First-principles data

a-InGaZnO (In:Ga:Zn = 10:1:1), O atom (bonded to 3 In and 1 Ga at 1.82 to 2.46 Å), defect-free, quenched sample 6; r2SCAN with semicore states (remark: such values missed their lab check; a learned potential made the glass; the sign means little, as η is near 1); quadrupole coupling C_Q of ¹⁷O: -2.87 MHz
amorphous InGaO_x (In/Ga = 2/1), O atom (bonded to 3 In and 1 Ga; 3.23 Å from the defect) at interstitial H (charge +1; as a hydroxyl; nearest metals In at 2.5 Å, In at 2.6 Å, Ga at 2.6 Å, In at 3.0 Å and In at 3.3 Å); LAK on r2SCAN geometries (remark: such values missed their lab check; a learned potential made the glass); quadrupole coupling C_Q of ¹⁷O: 1.88 MHz
amorphous In-Ga-Zn oxide (In:Ga:Zn = 4:1:1), O atom (bonded to 2 In and 1 Ga at 1.84 to 2.14 Å), defect-free, quenched sample 7; r2SCAN with semicore states (remark: such values missed their lab check; a learned potential made the glass); quadrupole coupling C_Q of ¹⁷O: 5.29 MHz
a-InGaZnO (In:Ga:Zn = 1:3:6), O atom (bonded to 2 Ga and 1 Zn at 1.82 to 2.03 Å), defect-free, quenched sample 7; r2SCAN with semicore states (remark: such values missed their lab check; a learned potential made the glass); quadrupole coupling C_Q of ¹⁷O: 5.15 MHz
amorphous In-Ga oxide (In:Ga = 1:1), O atom (bonded to 2 In and 1 Ga; to 1 In and 2 Ga without the defect; 3.84 Å from the defect) at an O vacancy holding one H (charge -1; as H on metal; the missing O was bonded to 3 In and 1 Ga; nearest metals Ga at 1.9 Å, In at 2.4 Å, In at 2.6 Å, In at 2.7 Å and In at 3.1 Å); LAK on r2SCAN geometries (remark: such values missed their lab check; a learned potential made the glass; it may ionize in a larger cell; metals trap two of the electrons, and in HSE06 such forms are almost never as stable as charge +1; includes a lasting rearrangement of the glass); quadrupole coupling C_Q of ¹⁷O: 4.60 MHz
amorphous GaZnO_x (Ga/Zn = 1/2), O atom (bonded to 4 Zn; 3.13 Å from the defect) at an O vacancy (charge 0; the missing O was bonded to 2 Ga and 2 Zn; nearest metals Ga at 1.5 Å, Zn at 1.5 Å, Ga at 1.9 Å, Zn at 2.9 Å and Ga at 3.5 Å); LAK on r2SCAN geometries (remark: such values missed their lab check; a learned potential made the glass); quadrupole coupling C_Q of ¹⁷O: -2.53 MHz
a-InGaZnO (In:Ga:Zn = 1:4:1), O atom (neighbours Ga at 1.81 Å (which has 4 O), In at 2.08 Å (5 O), In at 2.15 Å (6 O); 2.93 Å from the defect) at an O vacancy holding one H (charge -1; as H on metal; the missing O was bonded to 1 In, 2 Ga and 1 Zn; nearest metals Zn at 2.1 Å, In at 2.2 Å, Ga at 2.2 Å, Ga at 2.8 Å and Zn at 3.1 Å); HSE06 on r2SCAN geometries (remark: such values missed their lab check; a learned potential made the glass; it may ionize in a larger cell; metals trap two of the electrons, and in HSE06 such forms are almost never as stable as charge +1); quadrupole coupling C_Q of ¹⁷O: 3.35 MHz; field-gradient asymmetry η: 0.68
a-InGaZnO (In:Ga:Zn = 1:2:1), O atom (bonded to 1 In, 1 Ga and 1 Zn at 1.82 to 2.11 Å), defect-free, quenched sample 8; LAK on r2SCAN geometries (remark: such values missed their lab check; a learned potential made the glass); quadrupole coupling C_Q of ¹⁷O: 3.98 MHz
a-InGaZnO (In:Ga:Zn = 2:3:1), O atom (bonded to 2 In and 1 Ga; 2.99 Å from the defect) at an O vacancy (charge +2; the missing O was bonded to 1 In, 1 Ga and 1 Zn; nearest metals Zn at 1.7 Å, Ga at 1.9 Å, In at 2.3 Å, Ga at 3.5 Å and Ga at 3.8 Å); DFT-r2SCAN (remark: such values missed their lab check; a learned potential made the glass); quadrupole coupling C_Q of ¹⁷O: 3.39 MHz; field-gradient asymmetry η: 0.11
a-InGaZnO (In:Ga:Zn = 2:1:2), O atom (bonded to 3 In and 1 Ga; 3.98 Å from the defect) at interstitial H (charge +1; as a hydroxyl; nearest metals In at 2.5 Å, In at 2.5 Å, In at 2.7 Å, Zn at 3.0 Å and In at 3.3 Å); HSE06 on r2SCAN geometries (remark: such values missed their lab check; a learned potential made the glass); quadrupole coupling C_Q of ¹⁷O: 4.64 MHz
amorphous GaZnO_x (Ga/Zn = 1/1), O atom (bonded to 1 Ga and 2 Zn at 1.83 to 1.99 Å) (the lower in coupling of 2 such), defect-free, quenched sample 7; LAK on r2SCAN geometries (remark: such values missed their lab check; a learned potential made the glass); quadrupole coupling C_Q of ¹⁷O: -3.22 MHz
amorphous InGaO_x (In/Ga = 1/5), O atom (bonded to 2 In and 2 Ga; 3.48 Å from the defect) at interstitial H (charge -1; as a hydroxyl; nearest metals Ga at 2.2 Å, Ga at 2.3 Å, Ga at 2.3 Å, Ga at 2.6 Å and Ga at 2.7 Å); HSE06 on r2SCAN geometries (remark: such values missed their lab check; a learned potential made the glass; metals trap two of the electrons, and in HSE06 such forms are almost never as stable as charge +1; includes a lasting rearrangement of the glass); quadrupole coupling C_Q of ¹⁷O: 1.31 MHz
Ga₂O₃ in the amorphous phase, O atom (bonded to 3 Ga; to 2 Ga without the defect; 3.34 Å from the defect) at an O vacancy (charge +2; the missing O was bonded to 3 Ga; nearest metals Ga at 2.0 Å, Ga at 2.2 Å, Ga at 2.6 Å, Ga at 3.1 Å and Ga at 3.4 Å); HSE06 on r2SCAN geometries (remark: such values missed their lab check; a learned potential made the glass); quadrupole coupling C_Q of ¹⁷O: 4.95 MHz
a-InGaZnO (In:Ga:Zn = 2:1:3), O atom (bonded to 1 In, 1 Ga and 2 Zn; 3.73 Å from the defect) at interstitial H (charge -1; as a hydroxyl; nearest metals In at 2.3 Å, In at 2.5 Å, Zn at 2.5 Å, Zn at 2.6 Å and Zn at 2.7 Å); DFT-r2SCAN (remark: such values missed their lab check; a learned potential made the glass; metals trap two of the electrons, and in HSE06 such forms are almost never as stable as charge +1; the sign means little, as η is near 1); quadrupole coupling C_Q of ¹⁷O: -2.26 MHz; field-gradient asymmetry η: 0.90
amorphous InZnO_x (In/Zn = 2/1), O atom (bonded to 4 In at 2.11 to 2.24 Å) (the lower in coupling of 2 such), defect-free, quenched sample 7; LAK on r2SCAN geometries (remark: such values missed their lab check; a learned potential made the glass); quadrupole coupling C_Q of ¹⁷O: 1.44 MHz
a-InGaZnO (In:Ga:Zn = 3:1:1), O atom (bonded to 2 In, 1 Ga and 1 Zn; 3.08 Å from the defect) at interstitial H (charge -1; as a hydroxyl; nearest metals In at 2.3 Å, Zn at 2.3 Å, Zn at 2.6 Å, In at 2.7 Å and In at 2.8 Å); DFT-r2SCAN (remark: such values missed their lab check; a learned potential made the glass; it may ionize in a larger cell; metals trap two of the electrons, and in HSE06 such forms are almost never as stable as charge +1); quadrupole coupling C_Q of ¹⁷O: -2.42 MHz; field-gradient asymmetry η: 0.80
amorphous GaZnO_x (Ga/Zn = 2/1), O atom (bonded to 3 Ga; 2.98 Å from the defect) at interstitial H (charge +1; as a hydroxyl; nearest metals Ga at 2.3 Å, Ga at 2.6 Å, Ga at 2.7 Å, Ga at 3.1 Å and Ga at 3.3 Å); HSE06 on r2SCAN geometries (remark: such values missed their lab check; a learned potential made the glass; includes a lasting rearrangement of the glass); quadrupole coupling C_Q of ¹⁷O: 6.29 MHz
amorphous Ga-Zn oxide (Ga:Zn = 5:1), O atom (bonded to 2 Ga and 1 Zn at 1.85 to 2.06 Å), defect-free, quenched sample 5; r2SCAN with semicore states (remark: such values missed their lab check; a learned potential made the glass); quadrupole coupling C_Q of ¹⁷O: 5.98 MHz
a-InGaZnO (In:Ga:Zn = 1:1:4), O atom (bonded to 1 In, 1 Ga and 1 Zn; 2.96 Å from the defect) at interstitial H (charge +1; as a hydroxyl; nearest metals Zn at 2.4 Å, Ga at 2.4 Å, Zn at 2.6 Å, In at 2.7 Å and Ga at 3.3 Å); HSE06 on r2SCAN geometries (remark: such values missed their lab check; a learned potential made the glass; includes a lasting rearrangement of the glass); quadrupole coupling C_Q of ¹⁷O: 5.01 MHz
a-InGaZnO (In:Ga:Zn = 3:2:1), O atom (bonded to 2 Ga and 1 Zn; 3.10 Å from the defect) at interstitial H (charge -1; as a hydroxyl; nearest metals Zn at 2.4 Å, Zn at 2.6 Å, Ga at 2.7 Å, In at 2.7 Å and In at 3.0 Å); LAK on r2SCAN geometries (remark: such values missed their lab check; a learned potential made the glass; metals trap two of the electrons, and in HSE06 such forms are almost never as stable as charge +1; includes a lasting rearrangement of the glass); quadrupole coupling C_Q of ¹⁷O: 5.20 MHz
a-InGaZnO (In:Ga:Zn = 4:2:3), O atom (bonded to 2 In and 1 Zn; 2.88 Å from the defect) at an O vacancy with one H 2.2 Å away (charge -1; as H on metal; the missing O was bonded to 1 In, 1 Ga and 2 Zn; the metals nearest to the vacant site are Zn at 1.4 Å, Ga at 1.5 Å, Zn at 2.0 Å, In at 2.4 Å and Zn at 3.4 Å); HSE06 on r2SCAN geometries (remark: such values missed their lab check; a learned potential made the glass; it may ionize in a larger cell; metals trap two of the electrons, and in HSE06 such forms are almost never as stable as charge +1); quadrupole coupling C_Q of ¹⁷O: 4.73 MHz
a-InGaZnO (In:Ga:Zn = 1:1:2), O atom (bonded to 1 In and 2 Zn at 1.87 to 2.09 Å), defect-free, quenched sample 8; r2SCAN with semicore states (remark: such values missed their lab check; a learned potential made the glass); quadrupole coupling C_Q of ¹⁷O: 4.97 MHz
amorphous GaZnO_x (Ga/Zn = 1/5), O atom (bonded to 4 Zn; 3.08 Å from the defect) at an O vacancy holding two H (charge 0; as two H on metals; the missing O was bonded to 4 Zn; nearest metals Zn at 1.6 Å, Zn at 2.1 Å, Zn at 2.1 Å, Zn at 2.7 Å and Zn at 3.5 Å); LAK on r2SCAN geometries (remark: such values missed their lab check; a learned potential made the glass; includes a lasting rearrangement of the glass; the sign means little, as η is near 1); quadrupole coupling C_Q of ¹⁷O: -1.61 MHz
InGaZnO₄ quenched into the amorphous state at 3 K ps⁻¹, O atom (bonded to 2 Ga and 1 Zn; 2.46 Å from the defect) at interstitial H (charge -1; as H on metal; nearest metals Zn at 1.6 Å, Ga at 1.7 Å, Zn at 3.0 Å, Ga at 3.2 Å and In at 3.3 Å); LAK on r2SCAN geometries (remark: such values missed their lab check; a learned potential made the glass; usually not the lowest form at this charge); quadrupole coupling C_Q of ¹⁷O: -4.15 MHz
amorphous InZnO_x (In/Zn = 1/1), O atom (of a hydroxyl; neighbours In at 2.11 Å (which has 5 O), In at 2.28 Å (5 O), In at 2.36 Å (5 O); H at 1.009 Å; 1.01 Å from the defect) at an O vacancy holding two H (charge +2; as one H on metal and a hydroxyl; the missing O was bonded to 3 In; nearest metals In at 1.9 Å, In at 2.3 Å, In at 2.7 Å, Zn at 3.3 Å and Zn at 3.4 Å); HSE06 on r2SCAN geometries (remark: such values missed their lab check; a learned potential made the glass; includes a lasting rearrangement of the glass; the sign means little, as η is near 1); quadrupole coupling C_Q of ¹⁷O: 4.27 MHz; field-gradient asymmetry η: 0.79
amorphous In-Zn oxide (In:Zn = 5:1), O atom (bonded to 1 In and 3 Zn; 3.18 Å from the defect) at an O vacancy holding one H (charge +1; as H on metal; the missing O was bonded to 2 In and 1 Zn; nearest metals Zn at 1.9 Å, In at 2.2 Å, In at 2.6 Å, Zn at 2.7 Å and In at 3.3 Å); DFT-r2SCAN (remark: such values missed their lab check; a learned potential made the glass; includes a lasting rearrangement of the glass); quadrupole coupling C_Q of ¹⁷O: 0.44 MHz; field-gradient asymmetry η: 0.48